Simulation summary

When the etch step *TiF + HCl(g) → *TiF-Cl + H (on 1 F) (HCl splitting its H-Cl bond) on fluorine-terminated (110) face of rutile TiO2 with 5.2 bridging and 5.2 singly coordinated F per nm² (1.15 nm^2 surface supercell) is calculated with r2SCAN+rVV10 (remark: sensitive to the slab's thickness; the path only exchanges a proton, and ends with the molecule whole; the surface is metastable, as it has a lower form), the interatomic Ti-Cl distance in the activated complex (bond made by the reaction) is 2.65 Å, the interatomic Cl-H distance in the activated complex (bond cleaved by the reaction) is 1.50 Å and the ω_imag at the TS, lower bound on its absolute value is 238 1/cm.